{"compound": "amorphous indium gallium zinc oxide with an atomic ratio of In:Ga:Zn = 3:2:1", "system": "O atom (neighbours In at 2.13 Å (which has 4 O), In at 2.25 Å (5 O), In at 2.27 Å (5 O), In at 2.39 Å (6 O), In at 2.63 Å (4 O); 3.08 Å from the defect) at an O vacancy holding one H (charge -1; as H on metal; the missing O was bonded to 2 In and 1 Zn; nearest metals In at 2.0 Å, Zn at 2.3 Å, In at 2.5 Å, Ga at 2.8 Å and Ga at 3.4 Å)", "method": "HSE06 ΔSCF on r2SCAN geometries", "remark": "not checked against measurements; a learned potential made the glass; it may ionize in a larger cell; metals trap two of the electrons, and in HSE06 such forms are almost never as stable as charge +1; without the cell's charged background, about 0.2 eV higher per unit of positive charge", "ΔE_B(O 1s) with respect to the pristine-film O average [eV]": -0.63}